Simulation summary

amorphous InGaZnO4 quenched at 270 K/ps, O atom (bonded to 1 In, 1 Ga and 2 Zn; 3.40 Å from the defect) at an O vacancy (charge +2; the missing O was bonded to 1 Ga and 2 Zn; nearest metals Ga at 2.0 Å, Ga at 3.0 Å, Zn at 3.0 Å, Zn at 3.0 Å and Ga at 3.1 Å) / r²SCAN (remark: such values missed their lab check; a learned potential made the glass; includes a lasting rearrangement of the glass; the sign means little, as η is near 1) / NQCC C_Q for ¹⁷O: 1.75 MHz / electric field gradient asymmetry parameter: 0.91
dissociation of adsorbed CH3C(CH)NH2 into adsorbed CH3C(CH)NH and H on the Al/Ni-terminated NiAl(110) surface / RPBE//rev-vdW-DF2 / activation energy from the adsorbed reactant: 0.42 eV
gas-phase reaction NHCHCHNH → NHCHCNH + H / r²SCAN+rVV10//PBE0-D3(BJ) (remark: not checked against measurements) / enthalpy of reaction at 298 K: 363.3 kJ/mol
4H-SiC [P63mc], interstitial Mn, in the growth that favours it most, with chemical potentials relative to the elements of -0.39 eV for Mn / r²SCAN with HSE06 band edges (remark: a lower state may be missing; an unsure finite-size correction; not checked against measurements) / formation energy (charge +4, Fermi level at VBM): 3.50 eV / formation energy (charge +3, Fermi level at VBM): 2.94 eV